Task: estimate the r2SCAN+rVV10//rev-vdW-DF2 result for the reaction AlH(EtCp)* → AlH* + (EtCp)* on Al/Ru-terminated RuAl(110) (remark: this method puts whole depositions too far uphill; an adsorbate's ring lies on the surface, and has nearly left its metal; the slab's lower magnetic state isn't used).
Answer: ΔE of reaction with adsorbates at infinite separation -0.19 eV

Q: What does r2SCAN+rVV10 give for the reaction Ga(CH3)3(g) + NH2* → NH(Ga(CH3)2)* + CH4(g) (exchange with a surface group; the two bonds swap partners) at a surface In atom on H/InN(0001), with the reaction site excluded from the H coverage (θ(H) = 3/4, H adsorbed on a neighbouring In atom, in-plane cell area 1.30 nm²) (remark: not checked against measurements; other bonds change too; the surface rearranged as it relaxed)?
A: The energy change on going from the separated reactants to the separated products is -0.78 eV, the pre-desorption reaction energy, from separated reactants to adsorbed products is -0.91 eV and the ΔE_des of the gaseous product is 0.13 eV.

Q: What does RPBE//rev-vdW-DF2 give for the reaction AlH(N(CH3)2)2* → AlH(N(CH3)2)* + N(CH3)2* on Al-terminated NiAl(100) (remark: this method puts whole depositions too far uphill)?
A: The ΔE of reaction with adsorbates at infinite separation is 0.00 eV.

Q: What does rev-vdW-DF2 give for the splitting of cyclo[CH(O)CH₂CH₂CHCHCH₂CH₂CH] into cycloocta-1,5-diene and atomic oxygen on rhodium (100) (all species adsorbed) (cod: 1,5-cyclooctadiene) (remark: not checked against measurements)?
A: The ΔE of reaction with adsorbates at infinite separation is -0.33 eV.

Q: What does r2SCAN+rVV10//rev-vdW-DF2 give for the reaction CH2CHCH* → CHCHCH* + H* on Ir(100) (remark: not checked against measurements)?
A: The ΔE of reaction with adsorbates at infinite separation is -0.63 eV.

Task: estimate the RPBE//rev-vdW-DF2 result for the reaction CH₃OH* → CH₃* + OH* on Ru(0001) precovered with 1.3 (Cp) per nm² (1.59 nm² surface supercell) (remark: not checked against measurements).
Answer: ΔE of reaction with adsorbates at infinite separation -0.61 eV

Task: estimate the RPBE//rev-vdW-DF2 result for the decomposition of surface-bound CH₃CH₂I to surface-bound CH₃CHI and hydrogen adatom on Pt(111) (remark: not checked against measurements).
Answer: ΔE of reaction with adsorbates at infinite separation 0.06 eV

Task: estimate the optB88-vdW//rev-vdW-DF2 result for splitting of chemisorbed Co(NO) into a cobalt adatom and adsorbed NO on CoSi₂(110) with a mixed cobalt/silicon termination (remark: this method puts whole depositions too far uphill).
Answer: ΔE of reaction with adsorbates at infinite separation -0.41 eV